dissociation of adsorbed SiClCH3 to adsorbed CH3 and SiCl on HfSi(210); non-spin-polarized r2SCAN+rVV10//rev-vdW-DF2 (remark: the same calculation in rev-vdW-DF2 missed its lab check; these minima needn't be the lowest); forward activation energy from the local minimum immediately preceding the transition state 1.127 eV; Ea,rev from the local minimum directly following the TS 0.148 eV
reaction Ni(tmeda)* → Ni(CH3N(CH2)CH2CH2N(CH3)CH3)* + H* on Ni2Al3(10-11), tmeda: tetramethylethylenediamine; non-spin-polarized r2SCAN+rVV10//rev-vdW-DF2 (remark: the same calculation in rev-vdW-DF2 missed its lab check; these minima needn't be the lowest); forward activation energy from the local minimum immediately preceding the transition state 1.473 eV; Ea,rev from the local minimum directly following the TS 1.603 eV